First-principles data

AgFeIr2 in Fm-3m was studied in SOGGA, where its wavenumber of the lowest-lying optical phonon at the Brillouin zone centre (negative if imaginary) equals 125.3 cm⁻¹.
Within PET-OMat-S (machine-learned potential), CuFe5Se8 in F-43m is found to have a wavenumber of the lowest-lying optical phonon at the Brillouin zone centre (negative if imaginary) of 15.64 cm⁻¹.
Ni1 Pd6 Zn1 in P4/mmm was studied in MACE-MPA-0 (machine-learned potential), where its wavenumber of the lowest-lying optical phonon at the Brillouin zone centre (negative if imaginary) equals 89.30 cm⁻¹.
Within PET-OMat-S+D3(BJ) (machine-learned potential), ordered MoS0.5Se1.5 in P3m1 ((0001) biaxial strain, ε = +3%) is found to have a wavenumber of the lowest-lying optical phonon at the Brillouin zone centre (negative if imaginary) of 26.72 cm⁻¹.
Al1 Mg2 Nb1 O6 in Fm-3m was studied in SevenNet-l3i5 (machine-learned potential), where its wavenumber of the lowest-lying optical phonon at the Brillouin zone centre (negative if imaginary) equals -313.8 cm⁻¹.
Within MACE-MPA-0 (machine-learned potential), CaSnCl6 in P312 is found to have a wavenumber of the lowest-lying optical phonon at the Brillouin zone centre (negative if imaginary) of 56.20 cm⁻¹.
Within MACE-MPA-0 (machine-learned potential), Ag2 Ca2 Ni7 Zn1 in Pm is found to have a wavenumber of the lowest-lying optical phonon at the Brillouin zone centre (negative if imaginary) of 81.24 cm⁻¹.
Within SevenNet-0 (machine-learned potential), Ca1 Cu2 Sn2 in Cmcm is found to have a wavenumber of the lowest-lying optical phonon at the Brillouin zone centre (negative if imaginary) of -40.23 cm⁻¹.
Fe3Ga2Si4 in Cmcm was studied in PET-OMat-S (machine-learned potential), where its wavenumber of the lowest-lying optical phonon at the Brillouin zone centre (negative if imaginary) equals 103.1 cm⁻¹.
Within MACE-MPA-0 (machine-learned potential), Fe1 Ni12 Pd3 in P4/mmm is found to have a wavenumber of the lowest-lying optical phonon at the Brillouin zone centre (negative if imaginary) of 77.34 cm⁻¹.
Within r2SCAN meta-GGA, Li2 O8 Ti3 Zn1 in P2_13 ((001) biaxial strain, ε = -0.8%) is found to have a wavenumber of the lowest-lying optical phonon at the Brillouin zone centre (negative if imaginary) of 97.58 cm⁻¹, a direction-averaged optical dielectric constant of 4.599 and a long-wavelength refractive index n∞ averaged over polarisation directions of 2.145.
Within PET-MAD-S 1.6+D3(BJ) (machine-learned potential), AgAsF4 in P4/mmm is found to have a wavenumber of the lowest-lying optical phonon at the Brillouin zone centre (negative if imaginary) of -303.7 cm⁻¹.